Simulation summary

Si: silicon with 2 C and 1 Ni added, and 1 Si removed, structure ec44d9 was studied in PBEsol, where its ΔE vs. initial structure equals 0.41 eV.